monoclinic HfO2 (P21/c, #14), Te_O defect, on O bonded to 3 Hf at 2.08 Å on average, magnetization 0 μB per cell at charge +2 and 1 μB per cell at charge +1 by HSE (remark: it has rearranged away from the named sites; one charge is never the lowest (negative U); the host also self-traps holes; such barriers missed their lab check, and real ones can be far lower) => classical capture barrier from the configuration-coordinate curves (hole capture at charge +1) 0.60 eV, Marcus capture barrier (hole capture at charge +1) 0.31 eV
monoclinic ZrO2, Co_Zr defect, N↑ − N↓ equivalent to 5 μB at q = 0 and 4 μB at q = -1 by DD-r2SCAN (remark: from an extrapolated curve; such barriers missed their lab check, and real ones can be far lower) => classical capture barrier from the configuration-coordinate curves (electron capture at charge 0) 2.40 eV, Marcus capture barrier (electron capture at charge 0) 2.19 eV
4H-SiC, Ag_i defect, spin-polarized, total moment 1 μB at charge state 0 and 0 μB at charge state -1, not the lowest-energy structure but a metastable one at charge state 0 by r²SCAN (remark: one charge is never the lowest (negative U); such barriers missed their lab check, and real ones can be far lower) => classical capture barrier from the configuration-coordinate curves (electron capture at charge 0) 0.19 eV, Marcus capture barrier (electron capture at charge 0) 0.14 eV, Marcus capture barrier (hole capture at charge -1) 1.06 eV
beta-Ga2O3 (C2/m, #12), v_O defect, on O bonded to 4 Ga at 2.01 Å on average, magnetization 0 μB per cell at charge +2 and 1 μB per cell at charge +1, not the lowest-energy form at charge +1 by HISS (remark: one charge is never the lowest (negative U); from an extrapolated curve; such barriers missed their lab check, and real ones can be far lower) => classical capture barrier from the configuration-coordinate curves (electron capture at charge +2) 0.03 eV, Marcus capture barrier (electron capture at charge +2) 0.05 eV
beta-Si3N4, Ta_Si defect, N↑ − N↓ equivalent to 0 μB at q = -1 and 1 μB at q = -2 by DD-r2SCAN (remark: the spin is unsure; such barriers missed their lab check, and real ones can be far lower) => classical capture barrier from the configuration-coordinate curves (electron capture at charge -1) 0.08 eV, Marcus capture barrier (electron capture at charge -1) 0.07 eV
alpha-quartz SiO2, As_Si-v_O associate, N↑ − N↓ equivalent to 1 μB at q = 0 and 0 μB at q = -1 by DD-r2SCAN (remark: such barriers missed their lab check, and real ones can be far lower) => classical capture barrier from the configuration-coordinate curves (electron capture at charge 0) 0.51 eV, Marcus capture barrier (electron capture at charge 0) 0.31 eV
GaN, Ga_N defect, N↑ − N↓ equivalent to 3 μB at q = +1 and 2 μB at q = 0 by r²SCAN (remark: from an extrapolated curve; such barriers missed their lab check, and real ones can be far lower) => classical capture barrier from the configuration-coordinate curves (electron capture at charge +1) 0.03 eV
AlN, Ge_Al defect, N↑ − N↓ equivalent to 0 μB at q = +1 and 1 μB at q = 0 by HSE (remark: one charge is never the lowest (negative U); from an extrapolated curve; such barriers missed their lab check, and real ones can be far lower) => classical capture barrier from the configuration-coordinate curves (electron capture at charge +1) 0.17 eV, Marcus capture barrier (electron capture at charge +1) 0.19 eV